Computed values

Pca2₁ ZrO$_{2}$ with 6.25% Si on the cation sites, (001) film at -3% biaxial strain, one quasi-random Zr30Si2O64 cell, lowest unconstrained path found for polarization reversal in 32 formula units by r²SCAN+rVV10 => volume per cation site (at the transition state) 32.52 Å³, calculated band gap (at the transition state) 4.23 eV
P21/c Hf$_{0.5}$Zr$_{0.5}$O$_{2}$ with 6.25% of the cations replaced by Al, charge-balanced by O vacancies at 1.56% site concentration, clamped to the polar phase's (001) plane at +3% biaxial strain, in its own lowest orientation, one quasi-random Hf15Zr15Al2O63 cell by r²SCAN+rVV10 => volume per cation site 34.97 Å³, mean in-plane stress (positive if tensile) 4.2 GPa
Pca2₁ ZrO$_{2}$ with Lu on 6.25% and Nb on 6.25% of the cation sites, stress-free, one quasi-random Zr28Lu2Nb2O64 cell by r²SCAN+rVV10 => volume per cation site 33.90 Å³, mean polar displacement of the anions from their fluorite sites 0.288 Å
t-phase ZrO$_{2}$ (space group P42/nmc) with 6.25 cation% Ce, clamped to the polar phase's (111) plane at +2% biaxial strain, in its own lowest orientation, one quasi-random Zr30Ce2O64 cell by r²SCAN+rVV10 => volume per cation site 34.75 Å³, mean in-plane stress (positive if tensile) 3.8 GPa
Pca2₁ Hf$_{0.5}$Zr$_{0.5}$O$_{2}$ with 6.25% Cr on cation sites, compensated by vacancies on 1.56% of O sites, stress-free, one quasi-random Hf15Zr15Cr2O63 cell, uniform polarization reversal with oxygen crossing the cation planes, through Pbcm by r²SCAN+rVV10 => volume per cation site (at the transition state) 32.29 Å³, calculated band gap (at the transition state) 1.72 eV
Zn/W co-substituted wurtzite AlN with cation-site fractions of 25% Zn and 8.33% W, stress-free, one quasi-random Al32Zn12W4N48 cell by r²SCAN+rVV10 => volume per cation site 22.12 Å³, c/a ratio 1.601, mean internal parameter u 0.3790
noncentrosymmetric orthorhombic Pca2₁ polymorph of ZrO$_{2}$, stress-free by r²SCAN+rVV10 => volume per cation site 33.89 Å³, mean polar displacement of the anions from their fluorite sites 0.288 Å
wurtzite ZnO with Li on 25% of the cation sites and B on 25% of the cation sites, stress-free, one quasi-random Zn24Li12B12O48 cell by r²SCAN+rVV10 => volume per cation site 20.01 Å³, c/a ratio 1.605, mean internal parameter u 0.3881